Calculated properties

[DFT-r2SCAN] Ba4Ta2O9 in P63/m: mean onsite force constant of the barium atoms = 99 N/m, mean onsite force constant of the tantalum atoms = 572 N/m, mean onsite force constant of the oxygen atoms = 179 N/m
[r²SCAN+U] CuNiGaF6 in P-31c, at 300 K: median speed of heat-carrying phonons along the highest-κ direction = 1.7 km s⁻¹, median τ of heat-carrying phonons along the κ_max direction = 2.4 ps
[r²SCAN+rVV10] BaSrMgS3 in Pnma: root-mean-square displacement of Ba along one axis at 0 K = 0.039 Å, root-mean-square displacement of Sr along one axis at 0 K = 0.044 Å, root-mean-square displacement of Mg along one axis at 0 K = 0.055 Å, root-mean-square displacement of S along one axis at 0 K = 0.055 Å
[DFT-r2SCAN] HgBeSe2 in Pna2_1, 300 K: percentage ratio of third-order to harmonic forces under classical thermal sampling = 22, four-phonon scattering as a percentage of all scattering of heat-carrying phonons = 20, off-diagonal contribution to lattice thermal conductivity in percent = 11
[DFT-r2SCAN] scheelite-type NdAsO4: strongest IR peak position = 784 cm⁻¹, absolute infrared intensity of the most intense band = 1678 km/mol, ΣI_IR = 4257 km/mol, largest ωLO among the polar modes = 890 cm⁻¹
[r²SCAN+U] KMnPO3F3 in P21/c, at 300 K: median speed of heat-carrying phonons along the highest-κ direction = 1.9 km s⁻¹, median τ of heat-carrying phonons along the κ_max direction = 2.3 ps
[r²SCAN+SOC] β-SbO2, mobile electrons: Seebeck coefficient α for a doping density of 1e+18/cm³ at 900 K = -661 uV/K, Seebeck coefficient α for a doping density of 1e+19/cm³ at 900 K = -463 uV/K, Seebeck coefficient α for a doping density of 1e+20/cm³ at 900 K = -267 uV/K, Seebeck coefficient α for a doping density of 1e+21/cm³ at 900 K = -91 uV/K
[r²SCAN+U] Ni2PdF6 in P-31m, 300 K: lattice thermal conductivity along the a axis = 10 W/m-K, κ_lat (b axis) = 10 W/m-K, c-axis lattice thermal conductivity = 8.6 W/m-K